Computed values

P-doped amorphous SiO2 (PSG) with eight Si atoms for every P atom (simulation cell Si32P4O74), reaction P=O + NH3 → P(NH2)-OH of one molecule with one P=O bond, at one 1.45 Å bond picked for a low transition state, with the attacked P bonded to 4 O, and the double bond's O to 1 P by r²SCAN+rVV10 (remark: the glass is a bond-switching model) -> ZPE of the transition state minus that of the free gas and the empty glass 0.01 eV, ZPE correction to the reaction energy (from the gas-phase molecule and pristine glass) 0.12 eV
aqueous conversion of [In(C8H5O4)(OH)(H2O)4]⁺ (octahedral, singlet, ligand bound by 1 carboxyl O, protonated at carboxyl O) to [In(C8H5O4)(OH)(H2O)3]⁺ (octahedral, singlet, ligand bound by 2 carboxyl O, protonated at carboxyl O), balanced by liquid water; ligand, in any protonation state: phthalate by LC-ωPBE-D3(BJ)/SMD//B3LYP-D4 with no outer waters (remark: not checked against measurements) -> standard ΔG at 25 °C -4.2 kJ/mol
gaseous CrCl2, name: chromium dichloride by ωB97M-V without VV10//ωB97X-D3(BJ) (remark: not checked against measurements) -> orientationally averaged static electronic polarizability 8.85 Å³
amorphous InGaZnO4 (cooled at 3 K/ps), O atom (bonded to 1 In, 2 Ga and 1 Zn; to 1 In and 2 Ga without the defect; 4.00 Å from the defect) at an O vacancy holding two H (charge 0; as two H on metals; the missing O was bonded to 3 Ga; nearest metals Ga at 1.6 Å, Ga at 2.1 Å, Ga at 2.8 Å, Ga at 2.9 Å and Zn at 3.3 Å) by r²SCAN (remark: not checked against measurements; a learned potential made the glass; includes a lasting rearrangement of the glass; with the core hole its sign may differ) -> O 1s binding energy shift in the initial-state approximation, relative to the O mean in the pristine film 0.15 eV, initial-state chemical shift of the O 1s XPS binding energy from the same atom's defect-free value 0.16 eV
single NO molecule on a pristine freestanding hexagonal SiO2 bilayer by rev-vdW-DF2 on r²SCAN+rVV10 geometries (remark: r2SCAN+rVV10 missed its lab check on the few such cases measured; partly strain, at r2SCAN+rVV10's lattice constant) -> permeation transition-state energy relative to the gas phase 0.52 eV, barrier to pass through the sheet from its deepest physisorption well 0.64 eV, energy barrier from the in-pore well to the highest point of the permeation path 0.56 eV
SiBr2N(CH3)2 on (010)-oriented ScSi with a mixed Sc/Si terminating layer (crystal axes chosen so that c < a < b) by rev-vdW-DF2 (remark: some starts fell apart, so it may be short-lived) -> d(N_ads–Sc_surf), shortest 2.39 Å, d(Br_ads–Sc_surf), shortest 2.77 Å, longest C–N bond in the adsorbed species 1.50 Å, N–Si bond length in the adsorbate 1.88 Å, longest Si–Br bond in the adsorbed species 2.50 Å
initially bare GaAs(110), after adsorbing 8.9 Cl per nm², 1.35 nm² cell by r²SCAN+rVV10 (remark: a rebuilt layer, which a real surface needn't reach) -> mean Bader charge before the modification, lifted surface As bonded to 1 Cl of the added atoms -0.63 e, final mean Bader charge on lifted surface As with 1 bonds to added Cl 0.52 e
dissociation AlH(Me-amd)* → AlH* + Me-amd* on the Ir(111) surface, Me-amd: N,N'-dimethylacetamidinate by harmonic transition-state theory on rev-vdW-DF2 (remark: this method missed its lab check on barriers; a bond is so stretched that an adsorbate may be little more than its pieces) -> lg(k_fwd/s⁻¹) at 200 °C 2.9, lg(k_fwd/s⁻¹) at 300 °C 4.1, lg(k_fwd/s⁻¹) at 400 °C 5.0
bare Mo(110) surface, ordered monolayer of the carboxylic acid C19H38O2 (R-COOH → RCOO* + ½ H2, R = octadecyl), 4.77 molecules per nm², 1 per cell by rev-vdW-DF2 (remark: this kind of calculation missed its lab check; a carboxylate has bent over, and binds through its carbon too) -> monolayer thickness (top atom of the uncoated surface to top atom of the molecules, excluding H) 20.9 Å
Rh (Fm-3m), Br trapped at a vacancy by RPBE on rescaled r²SCAN geometries (remark: not checked against measurements; the small cell strains the interstitial, raising its energy) -> base-10 logarithm of the number of vacancies per host atom needed to bind half of the bromine atoms at 100 °C -75.5, base-10 logarithm of the number of vacancies per host atom needed to bind half of the bromine atoms at 400 °C -42.7, base-10 logarithm of the number of vacancies per host atom needed to bind half of the bromine atoms at 800 °C -27.4
amorphous In-Ga-Zn oxide (In:Ga:Zn = 1:3:6), O atom (bonded to 1 In and 3 Zn; 3.38 Å from the defect) at interstitial H (charge +1; as a hydroxyl; nearest metals Zn at 2.4 Å, Zn at 2.5 Å, Zn at 2.7 Å, Ga at 2.9 Å and In at 2.9 Å) by LAK on r²SCAN geometries (remark: such values missed their lab check; a learned potential made the glass) -> NQCC C_Q for ¹⁷O 3.42 MHz
rutile TiO2 (P42/mnm), interstitial Ag by DD-RSH-CAM -> d_min(Ag–O), q = +3 1.89 Å, d_min(Ag–O), q = +1 2.10 Å